| compound | case | method | remark | result |
|---|---|---|---|---|
| low-density a-InGaZnO4 model with ρ = 4.75 g·cm⁻³ | Zn atom (bonded to 3 O at 1.84 to 1.98 Å), defect-free, melt-quenched sample 5 | r2SCAN | such values missed their lab check; a learned potential made the glass | electric quadrupole interaction constant C_Q(⁶⁷Zn) 48.9 MHz; electric-field-gradient (EFG) asymmetry η 0.67 |
| amorphous In-Ga-Zn oxide (In:Ga:Zn = 1:1:4) | Zn atom (bonded to 4 O at 1.90 to 2.07 Å), defect-free, quenched sample 4 | HSE06 on r2SCAN geometries | such values missed their lab check; a learned potential made the glass | electric quadrupole interaction constant C_Q(⁶⁷Zn) -25.2 MHz |
| amorphous In-Ga-Zn oxide (In:Ga:Zn = 4:2:3) | Zn atom (bonded to 4 O; to 5 O without the defect; 2.47 Å from the defect) at interstitial H (charge -1; as H on metal; nearest metals In at 1.8 Å, In at 2.1 Å, Zn at 2.5 Å, Ga at 2.5 Å and Zn at 3.2 Å) | HSE06 on r2SCAN geometries | such values missed their lab check; a learned potential made the glass; usually not the lowest form at this charge | electric quadrupole interaction constant C_Q(⁶⁷Zn) -15.8 MHz |
| amorphous multicomponent oxide with In, Ga and Zn cations in a mole ratio of 1:2:1 | Zn atom (bonded to 4 O; 3.56 Å from the defect) at interstitial H (charge -1; as H on metal; nearest metals Zn at 1.6 Å, In at 2.2 Å, Ga at 2.2 Å, Ga at 3.3 Å and Zn at 3.6 Å) | LAK on r2SCAN geometries | such values missed their lab check; a learned potential made the glass; usually not the lowest form at this charge; includes a lasting rearrangement of the glass | electric quadrupole interaction constant C_Q(⁶⁷Zn) -10.5 MHz |
| non-crystalline In-Zn oxide of metal composition In:Zn = 1:3 | Zn atom (bonded to 4 O; 2.69 Å from the defect) (the higher in coupling of 2 such) at an O vacancy holding one H (charge +1; as H on metal; the missing O was bonded to 2 In and 1 Zn; nearest metals Zn at 1.8 Å, In at 2.1 Å, Zn at 2.7 Å, In at 2.7 Å and Zn at 2.9 Å) | r2SCAN | such values missed their lab check; a learned potential made the glass; includes a lasting rearrangement of the glass | electric quadrupole interaction constant C_Q(⁶⁷Zn) 15.8 MHz; electric-field-gradient (EFG) asymmetry η 0.55 |
| amorphous multicomponent oxide with In, Ga and Zn cations in a mole ratio of 1:3:6 | Zn atom (bonded to 4 O; 3.87 Å from the defect) at interstitial H (charge -1; as H on metal; nearest metals Zn at 1.6 Å, Zn at 1.7 Å, Ga at 2.3 Å, Zn at 2.9 Å and Zn at 3.0 Å) | HSE06 on r2SCAN geometries | such values missed their lab check; a learned potential made the glass; usually not the lowest form at this charge | electric quadrupole interaction constant C_Q(⁶⁷Zn) 19.5 MHz |
| amorphous multicomponent oxide with In, Ga and Zn cations in a mole ratio of 2:1:1 | Zn atom (bonded to 4 O; 3.22 Å from the defect) at an O vacancy holding two H (charge 0; as two H on metals; the missing O was bonded to 2 In and 2 Zn; nearest metals Zn at 2.0 Å, In at 2.1 Å, In at 2.2 Å, Zn at 2.5 Å and Zn at 3.4 Å) | r2SCAN | such values missed their lab check; a learned potential made the glass | electric quadrupole interaction constant C_Q(⁶⁷Zn) 14.8 MHz; electric-field-gradient (EFG) asymmetry η 0.52 |
| amorphous multicomponent oxide with In, Ga and Zn cations in a mole ratio of 3:2:1 | Zn atom (bonded to 4 O; 3.89 Å from the defect) at an O vacancy holding one H (charge +1; as H on metal; the missing O was bonded to 2 In and 1 Zn; nearest metals In at 1.9 Å, Zn at 2.3 Å, In at 2.6 Å, Ga at 2.9 Å and Ga at 3.3 Å) | LAK on r2SCAN geometries | such values missed their lab check; a learned potential made the glass; includes a lasting rearrangement of the glass | electric quadrupole interaction constant C_Q(⁶⁷Zn) 23.9 MHz |